Simulation summary

ScGe2InTe5 in P3m1; HSE06 hybrid DFT; computed E_gap 0.33 eV